V$_{2}$Se$_{3}$ (Cm), (0 1 0) surface plane, 10.3 Å thick layer by r2SCAN -> largest atomic spin magnetic moment 2.203 μB
Sr$_{2}$AgCu$_{3}$Sb$_{4}$ (P-4m2), neutral copper antisite on the antimony site (site 3 of 3), 40-site supercell, all Δμ = 0 relative to the elemental phases by r2SCAN -> energy of formation 2.01 eV
LaRuGe$_{3}$ (I4mm) by MACE-MPA-0 (machine-learned potential) -> heat of formation -0.62 eV per atom
TaNbWMo (P4mm), (1 1 0) surface plane, 11.3 Å thick layer by vdW-DF-C09 -> density of states within about 0.2 eV of the Fermi energy 0.815 states/eV per atom
Hf$_{9}$Zr$_{13}$Ta$_{2}$N$_{24}$ (P31m), middle pair by HSE06 -> density of states within about 0.4 eV of the Fermi energy 0.224 states/eV per atom
CuAsF$_{5}$ (C2/c), chlorine-on-fluorine substitution (next to 1 As), 1 of 20 replaced by LDA (remark: not the ground state) -> calculated widest DOS gap near the Fermi level E$_{F}$ 3.163 eV, calculated energy gap between occupied and unoccupied states 0.000 eV
HfCuAl$_{2}$ (P4/mmm), titanium-on-hafnium substitution, 1 of 8 replaced by PBEsol -> substitution energy E$_{sub}$ -0.01 eV
Mo2Ru3Ni (P-6m2), (11-20) surface, 4.1 Å film by PBEsol -> net magnetization 0.00 μB per atom
Cd$_{2}$In$_{2}$O$_{5}$ (R3m) by HSEsol+SOC -> calculated smallest direct gap 1.482 eV
FeRh4ZnIn2 (P4/mmm) by LDA -> density of states within about 0.4 eV of the Fermi energy 0.593 states/eV per atom, electron spin polarization in an energy window around E$_{F}$ -52.47 %, largest atomic spin magnetic moment 3.135 μB
RuN$_{2}$ (ruthenium dinitride) (Pnnm) by rSCAN -> density of states within about 0.4 eV of the Fermi energy 0.450 states/eV per atom
V$_{2}$WB$_{6}$ (P6/mmm), molybdenum-on-vanadium substitution, 1 of 6 replaced by r2SCAN-L -> density of states within about 0.4 eV of the Fermi energy 0.478 states/eV per atom
Hf$_{3}$TiO$_{8}$ (P-43m), neutral titanium self-interstitial, 24-site supercell, all Δμ = 0 relative to the elemental phases by HSE06 -> energy of formation 2.27 eV
Ti4FeNi, (110) film, about 8 Å thick by PBEsol -> calculated energy band gap 0.00 eV
Si5C3 (I-42m), neutral C vacancy (site 1 of 2), 40-atom cell, C-rich by r2SCAN+D3(BJ) -> energy of formation 3.36 eV
SrSiO3 (Pm-3m), Zr substituting for Sr, 1 in 8 by r2SCAN-L (remark: doubtful: the moment doesn't fit the electron count, so bands are partly filled on this k-mesh) -> total spin moment per cell 1.481 μB, largest atomic spin magnetic moment 1.095 μB
CoCrAs2 (Pmn21), (100) surface, 3.5 Å film by HSEsol -> density of states within about 0.4 eV of the Fermi energy 0.272 states/eV per atom, electron spin polarization in an energy window around E$_{F}$ 57.17 %, largest atomic spin magnetic moment 3.242 μB
Sr$_{5}$PtAg$_{2}$ (P-1), cobalt-on-platinum substitution, 1 of 4 replaced by HSE06 (remark: doubtful: it includes the strain energy of another functional's geometry) -> substitution energy E$_{sub}$ 4.23 eV
CsCl-type cesium hydride, (1 1 0) surface plane, 10.5 Å thick layer by WC (remark: doubtful: it includes the strain energy of another functional's geometry) -> surface energy per unit area 0.18 J/m^2
PbCdSnTe3 (Imm2) by HSE06 (remark: doubtful: it includes the strain energy of another functional's geometry) -> heat of formation -0.37 eV per atom
SrAl2Ge2O8 (P-3) by rigid-ion Morse (force field) -> volume 14.4 Å^3/atom
MnAl2 (Fddd), (010) surface, 5.9 Å film by PBEsol -> net magnetization 0.73 μB per atom
Zn$_{5}$In$_{2}$Te$_{8}$ (I-4m2) by PBEsol -> volume 30.2 Å^3/atom
wolframite-type indium vanadate, (0 0 1) surface plane, 9.8 Å thick layer by PBEsol+U (remark: doubtful: it includes the strain energy of another functional's geometry) -> surface energy per unit area 1.13 J/m^2
AgCl (silver(I) chloride) (R3m), (11-20) surface plane, 4.2 Å thick layer by rev-vdW-DF2 -> EA 4.26 eV; vs experiment: AgCl (Fm-3m): electron affinity = 3 eV
Nb$_{5}$Se$_{4}$ (I4/m), vanadium-on-niobium substitution (7-fold site), 1 of 15 replaced by PBEsol -> substitution energy E$_{sub}$ 0.32 eV
Ta$_{2}$NbCN$_{2}$ (P3m1), (11-20) surface plane, 4.4 Å thick layer by HSE06 -> calculated energy band gap 0.00 eV
B2NP (Pmc21), Te substituting for P, 1 in 16 by r2SCAN -> substitution energy E$_{sub}$ 5.95 eV
MnNi$_{2}$S$_{6}$ (C2/m), free-standing 2D crystal, 1 monolayer by rVV10 -> net magnetization 0.33 μB per atom
CoNiSi$_{2}$ (Pmc2$_{1}$), (0 1 0) surface plane, 11.5 Å thick layer by PBEsol -> surface energy per unit area 3.30 J/m^2
BeZn$_{4}$S$_{5}$ (I-4m2), (1 0 0) surface plane, 3.7 Å thick layer by HSE06 (remark: doubtful: it includes the strain energy of another functional's geometry) -> surface energy per unit area 0.37 J/m^2
Zr$_{3}$PdAu$_{2}$Zn$_{3}$ (P-62m), (10-10) surface plane, 12.9 Å thick layer by r2SCAN -> density of states within about 0.2 eV of the Fermi energy 0.791 states/eV per atom